| Formula | Space group | Case | Method | Remark | ²⁹Si isotropic hyperfine coupling constant [MHz] | Axial component b of the ²⁹Si hyperfine tensor (A∥ = a + 2b) [MHz] |
|---|---|---|---|---|---|---|
| β-Si3N4 | - | complex of antisite Si on the N sublattice and antisite Si on the N sublattice, charge -1, spin 1/2, on the N site with 3 Si at a mean 1.73 Å and the N site with 3 Si at a mean 1.73 Å, about C1 symmetry, nucleus: Si with 4 Si at 2.17 to 2.25 Å, part of the defect, 3.31 Å from the atom with the most spin | hybrid DFT (HSE06) | this charge is never the stable one; the isotropic part lacks core polarization | 3.54 | -0.34 |
| 4H-SiC | - | complex of a substitutional vanadium impurity at the Si site and a substitutional As impurity at the Si site, 4H polytype, charge 0, spin 1, on the hexagonal site of Si and the quasi-cubic site of Si, about Cs symmetry, nucleus: Si with 4 C at 1.84 to 1.90 Å, 3.1 Å from the atom with the most spin, mean of 2 alike | DD-PBE0 on HSE06 geometries | the isotropic part lacks core polarization | -14.8 | -0.95 |
| Si | - | substitutional W dopant, charge -1, spin 1/2, about D2d symmetry, nucleus: Si with 4 Si at 2.35 to 2.36 Å, 3.87 Å from the atom with the most spin, mean of 4 alike | hybrid DFT (HSE06) | the isotropic part lacks core polarization | -41.3 | -2.15 |
| β-Ga2O3 | C2/m, #12 | complex of a substitutional Si impurity at the Ga site and a substitutional Ca impurity at the Ga site, charge +1, spin 1/2, on the Ga site with 4 O at a mean 1.84 Å and the Ga site with 6 O at a mean 2.00 Å, about C1 symmetry, nucleus: Si with 4 O at 1.62 to 1.66 Å, part of the defect, 4.82 Å from the atom with the most spin | DD-PBE0 on HSE06 geometries | the isotropic part lacks core polarization | 0.09 | -0.13 |
| hafnon (HfSiO4) | - | complex of the O vacancy and a substitutional P impurity at the Si site, charge 0, spin 1/2, about Cs symmetry, nucleus: Si with 4 O at 1.62 to 1.63 Å, 3.59 Å from the atom with the most spin | hybrid DFT (HSE06) | this charge is never the stable one; the isotropic part lacks core polarization | -39.3 | -1.11 |
| Si2N2O | Cmc21 | B on Si's site next to F on O's site, charge -1, spin 1/2, about C1 symmetry, nucleus: Si with 1 F at 1.69 Å and 3 N at 1.79 to 1.91 Å, with the most spin | PBEsol on HSE06 geometries | this charge is never the stable one; the isotropic part lacks core polarization | -954 | -40.0 |
| zinc-blende SiGe | F-43m | Fe on Si's site, an ordered alloy, charge 0, spin 2, about C3v symmetry, nucleus: Si with 4 Ge at 2.39 to 2.40 Å, 7.86 Å from the atom with the most spin, mean of 6 alike | PBEsol on HSE06 geometries | not a gapped ground state in this method; the isotropic part lacks core polarization | -1.46 | -0.39 |
| α-quartz SiO2 | P3221 | N on O's site next to interstitial Na, charge +1, spin 1/2, about C1 symmetry, nucleus: Si with 3 O at 1.59 to 1.63 Å and 1 N at 1.72 Å, 1.72 Å from the atom with the most spin | hybrid DFT (HSE06) | the isotropic part lacks core polarization | 37.4 | 0.51 |